## AcH3O3 (#176)
DFT-r2SCAN results
DOS effective mass m_d* of the conduction band: 0.50 m_0
N_c at 300 K: 9e+18 per cm³
energy difference between the first and second conduction bands: 2.29 eV
effective mass of a hole (m*_h): 1.3 m_0
m_dh*: 1.5 m_0
valence-band effective DOS at 300 K: 4.5e+19 per cm³

## F2H4MnN2 (#12)
r2SCAN+rVV10 results
b-axis hole mass m_h,b: 0.47 m_0
m_h* (4° from c): 14 m_0
hole effective mass at 4° from the a* axis: 40 m_0

## C11H21N2O5P (#4)
r2SCAN+rVV10 results
average electron effective mass: 7.80 m_0

## zirconium disulfide (#186)
GW (G0W0@r2SCAN) results
calculated smallest valence-to-conduction band separation at the same k-point: 2.66 eV
quasiparticle renormalization factor Z at the VBM: 0.75
quasiparticle weight at the conduction band minimum: 0.76
calculated SOC-corrected band gap: 2.04 eV
calculated direct band gap with SOC: 2.64 eV
measured: ZrS2 (P-3m1): band gap 1.82 eV

## HfLi2N2 (#164)
r2SCAN shifted to the HSE06 gap results
static index of refraction (electronic only): 2.47
high-frequency dielectric constant ε_∞: 6.10
RI at 589 nm: 2.59
birefringence in the long-wavelength limit: 0.249
double refraction for 589 nm light: 0.304
Abbe number V_d: 15

## B4NbTi (#71)
DFT-r2SCAN results
interband imaginary permittivity ε″ at 0.5 eV: 46
interband imaginary permittivity ε″ at 0.75 eV: 33
interband imaginary permittivity ε″ at 1 eV: 27
interband imaginary permittivity ε″ at 1.25 eV: 22
interband imaginary permittivity ε″ at 1.5 eV: 19
interband imaginary permittivity ε″ at 2 eV: 15

## Eu3F10Rb (#225)
DFT-HSE06 results
calculated band gap E_g: 5.12 eV

## iron thiogallate (#121)
DFT-HSE06 results
calculated band gap E_g: 2.73 eV

## As2Sc6SeTe3 (#12)
DFT-r2SCAN results
stiffness matrix element C46: -7.6 GPa

## RhTi2Zn (#123)
DFT-r2SCAN results
ω_p: 4.13 eV
root-mean-square Fermi velocity: 3.55 ×10⁵ m/s
ρλ: 10.7 ×10⁻¹⁶ Ω m²
plasma frequency along the direction where it is lowest: 3.27 eV
plasma frequency along the direction where it is highest: 4.50 eV
electrical resistivity times electron mean free path (ρ·λ) for transport along the best axis: 9.48 ×10⁻¹⁶ Ω m²

## Ge2La3RhSn3 (#189)
DFT-r2SCAN results
zz component of the Sn electric-field-gradient tensor in its principal axis system: -14.7 ×10²¹ V/m²
electric field gradient asymmetry η at the tin nucleus: 0.37
zz component of the Ge electric-field-gradient tensor in its principal axis system: -17.0 ×10²¹ V/m²
electric field gradient asymmetry η at the germanium nucleus: 0.00
size of the Ge NMR quadrupolar coupling C_Q: 80.6 MHz
highest NQR transition frequency for Ge: 13.4 MHz

## BiIn3Pd4Sr2 (#115)
DFT-r2SCAN results
mean Bader charge on strontium atoms: 1.44 e
mean Bader charge on palladium atoms: -0.88 e
mean Bader charge on indium atoms: 0.25 e
mean Bader charge on bismuth atoms: -0.10 e

## AsBaCuS3 (#55)
DFT-r2SCAN results
electron m* (∥ c): 0.39 m_0
electron m* (∥ b): 0.70 m_0
electron effective mass along a: 2.9 m_0

## AsCr2Se (#187)
DFT-r2SCAN results
mean interband ε″ (800–2500 nm): 17

## MnTiS3 (R-3)
DFT-HSE06 results
calculated band gap E_g: 1.50 eV

## Cl12La7Zn (#148)
r2SCAN+rVV10 results
minimum La–Cl interatomic distance: 2.88 angstrom
minimum La–Zn interatomic distance: 2.99 angstrom

## CsTlI2Br6 (P-1)
r2SCAN+rVV10 results
mean Bader charge on cesium atoms: 0.86 e
mean Bader charge on thallium atoms: 1.13 e
mean Bader charge on iodine atoms: 0.18 e
mean Bader charge on bromine atoms: -0.39 e

## CrIn2O6V (#146)
DFT-HSE06 results
calculated smallest valence-to-conduction band separation at the same k-point: 2.78 eV

## O4PmPu (#166)
DFT-r2SCAN results
minimum Pu–O interatomic distance: 2.12 angstrom
minimum Pm–O interatomic distance: 2.42 angstrom

## Ca2Pd5Sn (I4mm)
DFT-r2SCAN results
density of states at the Fermi level: 0.25 per eV per atom

## AsN2Se2 (C2/m)
r2SCAN+rVV10 results
stiffness matrix element C11: 63.9 GPa
stiffness matrix element C12: 32.3 GPa
stiffness matrix element C13: 5.0 GPa
stiffness matrix element C22: 67.6 GPa
stiffness matrix element C23: 3.3 GPa
stiffness matrix element C33: 14.8 GPa

## NpPu2Te6Tl3 (#12)
r2SCAN+rVV10 shifted to the HSE06 gap results
static index of refraction (electronic only): 2.95
high-frequency dielectric constant ε_∞: 8.68
RI at 589 nm: 3.16
birefringence in the long-wavelength limit: 0.137
double refraction for 589 nm light: 0.251
direct absorption onset at α = 1 μm⁻¹: 1.57 eV

## Co6Mn5Mo (#71)
DFT-r2SCAN results
Mo 4d PDOS at E_F (states/eV/Mo atom): 0.70
Mn 3d PDOS at E_F (states/eV/Mn atom): 0.41
Co 3d PDOS at E_F (states/eV/Co atom): 0.36

## Ag3P11 (#8)
DFT-r2SCAN results
mean Bader charge on silver atoms: 0.23 e
mean Bader charge on phosphorus atoms: -0.06 e

## La2PdPt (P21/m)
DFT-r2SCAN results
density of states at the Fermi level with spin-orbit coupling: 0.70 per eV per atom

## Ca2CuRuO6 (C2)
r2SCAN+U results
volume magnetization μ_0M: 0.10 T
spin polarisation at the Fermi level: 100 %

## AgCa2Cu3Ge4 (#115)
DFT-r2SCAN results
average atomic basin volume of calcium from Bader analysis: 13.8 Å^3
average atomic basin volume of copper from Bader analysis: 16.1 Å^3
average atomic basin volume of silver from Bader analysis: 20.1 Å^3
average atomic basin volume of germanium from Bader analysis: 21.1 Å^3

## CMoTa (#156)
DFT-r2SCAN results
density of states at the Fermi level: 0.34 per eV per atom

## C3H8MnN2O6 (#33)
r2SCAN+U+rVV10 results
b-axis hole mass m_h,b: 49 m_0

## AuBi4Te7 (#164)
r2SCAN+rVV10 results
mean Bader charge on bismuth atoms: 0.73 e
mean Bader charge on gold atoms: -0.14 e
mean Bader charge on tellurium atoms: -0.40 e

## C2Cs2Pt (#164)
DFT-r2SCAN results
r2SCAN E_g w/o SOC: 1.36 eV

## pseudobrookite-type magnesium dititanate
DFT-HSE06 results
calculated band gap E_g: 4.48 eV
measured: band gap 3.4 eV (pseudobrookite)